DFT results

According to DFT (r2SCAN), tetragonal Ti4Al5 (I4/mmm) has a theoretical density of 3.76 g/cm3, an energy above the lowest-energy combination of other phases of 65 meV per atom, a cohesive energy of 4.46 eV/atom and a density of states at the Fermi level of 0.78 per eV per atom.